DFT results

We ran r²SCAN on HSE06 geometries on a Ni atom occupying a Sn lattice site (Ni(Sn)) in cassiterite (SnO2) (charge +1, spin 1/2, about C2v symmetry, nucleus: Sn with 6 O at 2.02 to 2.30 Å, 2.3 Å from the atom with the most spin, mean of 2 alike) (remark: the isotropic part lacks core polarization) and found that its ¹¹⁹Sn isotropic hyperfine parameter is 85.2 MHz and its anisotropic ¹¹⁹Sn hyperfine coupling constant b (A∥ = a + 2b) is 4.66 MHz.